{"formula": "HfPtPd2", "sg": "Cmcm", "case": "(001) surface, 4.6 Å film", "xc": "HSE12s", "DOS near EF (about ±0.2 eV) [states/eV per atom]": 0.308}
{"formula": "KCuH2", "sg": "C2/m", "case": "neutral copper-site vacancy (V_Cu), 32-atom cell", "xc": "rMS-RPBEl", "remark": "doubtful: the moment doesn't fit the electron count, so bands are partly filled on this k-mesh", "total spin magnetic moment of the cell [μ_B]": 0.558, "highest spin moment of any atom [μ_B]": 0.156}
{"formula": "cubic La2O3", "sg": "Ia-3", "case": "Sr substituting for La (site 1 of 2), 1 in 16", "xc": "PBEsol+D3", "remark": "doubtful", "total spin magnetic moment of the cell [μ_B]": 0.434, "highest spin moment of any atom [μ_B]": 0.043}
{"formula": "Zr2ZnN", "sg": "R-3m", "case": "zirconium-site hafnium (Hf_Zr), 1 in 14", "xc": "r²SCAN", "cell parameter a [Å]": 3.274, "length of lattice vector c [Å]": 20.71, "average of the 3 shortest interatomic distances from the doping site [Å]": 2.197, "relative variation of the volume per atom [%]": -0.364}
{"formula": "Nb5SiAs2", "sg": "I4/mcm", "case": "(100) face, 10.0 Å film", "xc": "TM", "remark": "doubtful: it includes the strain energy of another functional's geometry", "surface formation energy [J/m^2]": 2.28}
{"formula": "Pt2PdGe4", "sg": "R-3m", "case": "(10-11) face, 10.2 Å film", "xc": "r²SCAN", "surface formation energy [J/m^2]": 0.82}
{"formula": "Cr2Te2BrI", "sg": "Pmm2", "case": "sheet, 2 layers", "xc": "rVV10", "DOS near EF (about ±0.2 eV) [states/eV per atom]": 0.223, "spin polarisation near the Fermi level [%]": 73.05, "highest spin moment of any atom [μ_B]": 3.099}
{"formula": "Y2CrMnO6", "sg": "P21/c", "case": "neutral antisite chromium on the yttrium sublattice (Cr_Y), 40-atom cell", "xc": "r²SCAN", "remark": "not the ground state", "average nearest-neighbor outward relaxation at the defect site [Å]": -0.085, "displacement d_max of the most displaced host atom [Å]": 0.367}
{"formula": "ZnTe", "sg": "Pmmn", "case": "zinc-site gallium (Ga_Zn) (site 1 of 2), 1 in 12", "xc": "PBEsol", "substitution energy [eV]": 0.93}
{"formula": "Ga4Al2PSb5", "sg": "R3", "xc": "r²SCAN", "atomic volume [Å3/atom]": 27.5}
{"formula": "NiSbAs", "sg": "Pmn21", "case": "(100) face, 9.3 Å film", "xc": "WC", "DOS near EF (about ±0.2 eV) [states/eV per atom]": 0.476}
{"formula": "CoSn", "case": "(10-10) slab, about 10 Å thick, with Pb for the outermost Sn", "xc": "r²SCAN", "remark": "doubtful", "E_vac − EF [eV]": 3.98}
{"formula": "BaCo2N2", "case": "(101) film, about 8 Å thick (on the ordered crystal's own axes), with Fe for the outermost Co", "xc": "BEEF-vdW", "remark": "doubtful", "E_vac − EF [eV]": 3.50}
{"formula": "ordered Zr0.8Ti0.2Zn", "sg": "P4/mmm", "case": "(110) face, 4.6 Å film", "xc": "r2SCAN+D3(BJ)-ATM", "E_vac − EF [eV]": 4.08}
{"formula": "Ca3Ag2", "sg": "P4/mbm", "case": "(100) face, 12.0 Å film", "xc": "LDA", "DOS near EF (about ±0.2 eV) [states/eV per atom]": 0.654}
{"formula": "Ti5Ru6Al", "sg": "Immm", "case": "neutral Ru vacancy (next to 1 Al and 7 Ti), 24-atom cell", "xc": "r²SCAN", "DOS near EF (about ±0.4 eV) [states/eV per atom]": 0.456}
{"formula": "Ru5Ni2", "sg": "R-3m", "case": "(10-11) face, 11.4 Å film", "xc": "PET-MAD-S 1.6 (machine-learned potential)", "surface formation energy [J/m^2]": 2.74}
{"formula": "Ta2O5", "sg": "Pmmn", "case": "oxygen-site germanium (Ge_O) (site 1 of 3), 10% Ge", "xc": "r2SCAN+D3(BJ)", "remark": "doubtful: the moment doesn't fit the electron count, so bands are partly filled on this k-mesh", "total spin magnetic moment of the cell [μ_B]": 0.857, "highest spin moment of any atom [μ_B]": 0.294}
{"formula": "Sr2Ir4SnSb3", "sg": "C222", "case": "antimony-site cadmium (Cd_Sb) (5-fold site), 1 in 9", "xc": "HSE06", "DOS near EF (about ±0.4 eV) [states/eV per atom]": 0.403}
{"formula": "TaZn3", "sg": "P63/mmc", "case": "(0001) face, 15.5 Å film", "xc": "r²SCAN", "surface formation energy [J/m^2]": 1.93}
{"formula": "Au2Cu13", "sg": "P-1", "xc": "EAM (force field)", "K0 [GPa]": 181}
{"formula": "1T-PdSe2", "case": "neutral palladium-site vacancy (V_Pd), 27-atom cell, Se-rich", "xc": "r2SCAN+rVV10", "energy of formation [eV]": 1.63}
{"formula": "ordered Rb0.5Na0.5MgP", "sg": "P4mm", "xc": "optB88-vdW", "K0 [GPa]": 28}
{"formula": "NbRu2RhAl2", "sg": "P4mm", "case": "(110) surface, 8.6 Å film", "xc": "GAM", "E_vac − EF [eV]": 4.43}
{"formula": "Hf2RhAu3", "sg": "P4mm", "case": "neutral Rh-on-Au antisite (next to 5 Au and 5 Hf), 24-atom cell, from the pure elements", "xc": "optB88-vdW", "remark": "doubtful: it includes the strain energy of another functional's geometry", "energy of formation [eV]": -0.61}
{"formula": "Ge5Si", "sg": "P31m", "case": "silicon-site carbon (C_Si), 1 in 6", "xc": "PET-MAD-S 1.6 (machine-learned potential)", "substitution energy [eV]": 1.97}
{"formula": "ordered YPt2In0.5Ga0.5", "sg": "P-3m1", "case": "(10-10) face, 11.5 Å film", "xc": "LDA", "remark": "doubtful: it includes the strain energy of another functional's geometry", "surface formation energy [J/m^2]": 1.91}
{"formula": "Ba4Zr3O10", "sg": "I4/mmm", "case": "oxygen-site bromine (Br_O) (site 3 of 4), 1 in 20", "xc": "MACE-MPA-0 (machine-learned potential)", "substitution energy [eV]": 3.01}
{"formula": "La3AuAl3Si2", "sg": "P-62m", "case": "(10-10) face, 12.5 Å film", "xc": "MACE-MPA-0 (machine-learned potential)", "surface formation energy [J/m^2]": 0.91}
{"formula": "TiNb2Ru3", "sg": "P4/mmm", "case": "(110) face, 10.7 Å film", "xc": "LDA", "E_vac − EF [eV]": 4.65}
{"formula": "roterbärite (CuPdBiSe3)", "xc": "PBEsol", "computed minimum direct band gap [eV]": 0.379}
{"formula": "InSbO3", "sg": "R3m", "xc": "PBEsol", "atomic volume [Å3/atom]": 15.7}